Simulation summary

crystal; symmetry; system; functional; remark; isotropic ⁶⁹Ga hyperfine coupling a [MHz]; axial ⁶⁹Ga hyperfine coupling b (A∥ = a + 2b) [MHz]
β-gallium oxide; -; substitutional arsenic impurity at the oxygen site, charge +2, spin 1/2, on the O site with 3 Ga at a mean 1.91 Å, about C1 symmetry, nucleus: Ga with 3 O at 1.80 to 1.84 Å and 1 As at 2.31 Å, 2.31 Å from the atom with the most spin; PBEsol on HSE06 geometries; "this charge is never the stable one; the isotropic part lacks core polarization"; -40.9; 1.53
wurtzite gallium nitride; P6_3mc; substitutional germanium impurity at the nitrogen site, charge +2, spin 3/2, about C3v symmetry, nucleus: Ga with 4 N at 1.95 to 1.96 Å, 3.31 Å from the atom with the most spin; HSE06 hybrid DFT; the isotropic part lacks core polarization; -7.48; 0.02
IGZO (InGaZnO4); P2/m; fluorine at an interstitial site neighboring a substitutional fluorine impurity at the oxygen site, Ga and Zn ordered in rows, charge +1, spin 1/2, on the O site with 2 Ga and 2 Zn at a mean 1.99 Å, about C1 symmetry, nucleus: Ga with 4 O at 1.81 to 1.86 Å, 1.81 Å from the atom with the most spin; PBEsol on HSE06 geometries; the isotropic part lacks core polarization; -48.4; 0.39